Simulation summary

crystal & space group & case & theory & remark & result \\
\hline
Pt3Ni5Si8 & Pm & Mn substituting for Ni (site 5 of 5), 1 in 10 & DFT-LDA & doubtful: it includes the strain energy of another functional's geometry & ΔE$_{sub}$ 0.15 eV \\
Ge$_{11}$AsSi$_{4}$ & P3m1, #156 & widely separated impurity pair & GGA-PBEsol & - & a 7.998 Å; unit cell dimension c 12.84 Å; closest separation of the As atom pair 5.595 Å \\
ZrSiC$_{2}$ & P6$_{3}$mc, #186 & Bi dopant on a Zr site, 1/8 substitution & GGA-PBEsol & - & calculated widest DOS gap near the Fermi level E$_{F}$ 0.203 eV; calculated energy gap between occupied and unoccupied states 0.000 eV \\
RuGeO$_{4}$ & Cmmm, #65 & - & SevenNet-l3i5 (machine-learned potential) & - & lowest q = 0 optical phonon frequency ν$_{opt}$ (minus sign if imaginary) 105.9 cm^-1 \\
C14 Os$_{2}$Hf & - & Zr dopant on a Hf site, 1/12 substitution & GGA-PBE & - & ΔE$_{sub}$ -0.02 eV \\
ordered Hf$_{0.5}$Ti$_{0.5}$Si$_{2}$ & Amm2, #38 & - & r²SCAN & - & formation energy -0.55 eV/atom \\
cadmium scandium oxide CdSc$_{2}$O$_{4}$ & Fd-3m, #227 & neutral Sc-on-Cd antisite defect, 28-site supercell, all Δμ = 0 relative to the elemental phases & GGA-PBEsol & - & formation enthalpy -3.65 eV \\
intermetallic Pt$_{3}$Ag$_{2}$ & C2/m, #12 & - & r²SCAN & - & a 8.747 Å; length of lattice vector b 4.002 Å; unit cell dimension c 6.226 Å; crystal density 16.62 g/cc; average nearest-neighbour interatomic distance 2.777 Å; cell angle beta (conventional cell) 132.7 ° \\
Zn2Ti3O8 & R-3m & - & r²SCAN & - & calculated widest DOS gap near the Fermi level E$_{F}$ 2.396 eV; calculated energy gap between occupied and unoccupied states 2.396 eV \\
α-SnS & - & atomically thin sheet, 1L & rVV10 & - & average nearest-neighbour interatomic distance 2.617 Å; z$_{max}$ − z$_{min}$ of the atomic positions 2.913 Å; a 4.106 Å; length of lattice vector b 4.301 Å \\
ordered Cs$_{0.5}$Rb$_{0.5}$O & Imm2, #44 & (100) slab, 8.4 Å thin film & GGA-PBEsol & - & E$_{vac}$ − E$_{CBM}$ 0.97 eV \\
PtPdTe4 & P2/m & neutral Te vacancy (next to 2 Pd and 1 Pt), 24-atom cell & GGA-PBE & - & density of electronic states g(E) within roughly 0.4 eV on either side of the Fermi level 0.451 states/eV per atom \\